According to r²SCAN, tetragonal zirconium tantalum carbide (Zr4TaC5) (No. 87) has a lattice parameter a of 7.359 angstrom, a length of lattice vector c of 4.655 angstrom, a ρ of 7.982 g/cm3 and an average nearest-neighbor distance ⟨d_NN⟩ of 2.295 angstrom.

At the HSE06+D3 level, C4Cl4S3 (P-1) (-1.5% biaxial strain in the (001) plane) shows a lattice parameter a of 7.756 angstrom, a lattice parameter b of 7.944 angstrom, a length of lattice vector c of 8.796 angstrom, a ρ of 1.952 g/cm3, an average nearest-neighbor distance ⟨d_NN⟩ of 1.644 angstrom and a minimum first-shell distance around Cl of 1.681 angstrom.

At the GGA-PBEsol level, EuC2 (C2/c) shows a lattice parameter a of 6.587 angstrom, a lattice parameter b of 4.187 angstrom, a length of lattice vector c of 7.038 angstrom, a ρ of 6.235 g/cm3, an average nearest-neighbor distance ⟨d_NN⟩ of 1.697 angstrom and a cell angle beta (conventional cell) of 105.0 deg.

At the r²SCAN level, monoclinic Cd2SnSiAs4 (No. 5) shows a lattice parameter a of 8.525 angstrom, a lattice parameter b of 11.49 angstrom, a length of lattice vector c of 6.029 angstrom, a ρ of 5.336 g/cm3 and an average nearest-neighbor distance ⟨d_NN⟩ of 2.471 angstrom.